formula & symmetry & theory & remark & result \\
\hline
TaON(100)/ferroelectric orthorhombic HfO$_2$(100) junction, fit 2 & - & r²SCAN+rVV10 with HSE06 band edges & - & valence-band offset (TaON minus HfO$_2$) 1.31 eV; conduction-band offset (TaON minus HfO$_2$) -1.66 eV \\
hexagonal GaN(0001)A/HfS$_2$(0001) junction & - & r²SCAN+rVV10 & - & ideal work of separation 1.10 J/m²; shortest distance across the interface 1.68 angstrom; interfacial dipole -0.601 eV \\
Al0.75Ga0.25As/MgS on GaAs(110) & - & HSE06 + SOC & - & valence-band offset (Al$_{0.75}$Ga$_{0.25}$As minus MgS) 2.48 eV; computed bandgap of Al$_{0.75}$Ga$_{0.25}$As 1.95 eV; computed bandgap of MgS 4.53 eV \\
RuAl(110) bonded to Sr-terminated SrZrO$_3$(010) (orthorhombic perovskite type) & - & r²SCAN+rVV10 & - & film–substrate separation 2.40 angstrom \\
Zn on GaP(001) & - & r²SCAN & - & areal energy density of the interface 0.543 J/m² \\
rhombohedral barium hexafluorostannate (01-12)/cubic barium stannate (110) & - & r²SCAN+rVV10 with HSE06 band edges & - & valence-band offset (BaSnF$_6$ minus BaSnO$_3$) -3.83 eV; conduction-band offset (BaSnF$_6$ minus BaSnO$_3$) 1.33 eV \\
BaO(100)/CoAl$_2$O$_4$(100) junction & - & r²SCAN+rVV10 & - & shortest distance across the interface 1.74 angstrom; interfacial dipole -1.73 eV \\
Fd-3m MgAl2O4(110) on Fd-3m ZnGa2O4(110) & - & r²SCAN+rVV10 with HSE06 band edges & - & valence-band offset (MgAl$_2$O$_4$ minus ZnGa$_2$O$_4$) -0.301 eV; conduction-band offset (MgAl$_2$O$_4$ minus ZnGa$_2$O$_4$) 2.55 eV \\
In$_{0.5625}$Al$_{0.125}$Ga$_{0.3125}$As/In$_x$Al$_{1-x}$As (x = 0.25) interface on a (001) InP substrate & - & HSE06 + SOC & - & conduction-band offset (In$_{0.25}$Al$_{0.75}$As minus In$_{0.5625}$Al$_{0.125}$Ga$_{0.3125}$As) 0.721 eV; valence-band offset (In$_{0.5625}$Al$_{0.125}$Ga$_{0.3125}$As minus In$_{0.25}$Al$_{0.75}$As) 0.261 eV; computed bandgap of In$_{0.5625}$Al$_{0.125}$Ga$_{0.3125}$As 0.771 eV; computed bandgap of In$_{0.25}$Al$_{0.75}$As 1.75 eV \\
GaSb/In$_x$Al$_{1-x}$As (x = 0.0625) interface on a (110) In$_{0.55}$Ga$_{0.45}$As substrate & - & HSE06 + SOC & - & conduction-band offset (In$_{0.0625}$Al$_{0.9375}$As minus GaSb) 0.0808 eV; valence-band offset (GaSb minus In$_{0.0625}$Al$_{0.9375}$As) 1.31 eV; computed bandgap of GaSb 0.397 eV; computed bandgap of In$_{0.0625}$Al$_{0.9375}$As 1.79 eV \\
PbHf$_x$Ti$_{1-x}$O$_3$ (x = 0.25)/KTa$_x$Sb$_{1-x}$O$_3$ (x = 0.5) interface on a (001) BaHf$_{0.25}$Ti$_{0.75}$O$_3$ substrate & - & a dielectric-dependent hybrid + SOC & this method failed a lab check: barrier for electrons & conduction-band offset (KTa$_{0.5}$Sb$_{0.5}$O$_3$ minus PbHf$_{0.25}$Ti$_{0.75}$O$_3$) 0.823 eV \\
Ac(111)/B$_6$O(0001) junction & - & r²SCAN+rVV10 & this method failed a lab check: work of separation & ideal work of separation 3.09 J/m² \\
P42/mnm MgF2(100) on R-3m RbDyO2(0001) & - & r²SCAN+rVV10 & - & ideal work of separation 0.147 J/m²; shortest distance across the interface 3.04 angstrom; interfacial dipole 1.01 eV \\
SnS$_2$(0001)/Bi$_2$Te$_2$Se(0001) junction & - & r²SCAN+rVV10 & - & ideal work of separation 0.219 J/m²; shortest distance across the interface 3.58 angstrom; interfacial dipole 0.171 eV \\
NiTa$_4$P & Cccm & r²SCAN & - & compression modulus 243 GPa \\
Zn2GaTaN4 & Pmn21 & DD-RSH-CAM with spin-orbit coupling & - & computed difference between the lowest direct and fundamental band gaps (E$_{dir}$ − E$_g$) in DD-RSH-CAM 0.14 eV \\